compound	space group	case	method	remark	result
Ba6S5Te	C2/m	-	DFT-r2SCAN	doubtful	conduction-band effective mass 0.44 m_0
SrZn2GaGe	I4mm	-	DFT (LDA)	-	mean atomic volume 18.7 Å³ per atom
CaAl2Ga4	I4/mmm	on the lattice of CaMg2Ga4	r²SCAN+SOC	-	density of states within about 0.2 eV of the Fermi energy 0.422 states/eV per atom
Pd2Cu3In	P-62m	on the lattice of Au2Cu3In	DFT-r2SCAN	-	density of states within about 0.2 eV of the Fermi energy 0.339 states/eV per atom; polarization-averaged intraband plasma energy 5.877 eV; basal-plane Drude plasma energy ħω_p 5.993 eV; c-axis Drude plasma frequency 5.637 eV; ⟨ρλ⟩ (orientational average) 11.50 10⁻¹⁶ Ω m²; bulk resistivity × MFP, basal plane 11.19 10⁻¹⁶ Ω m²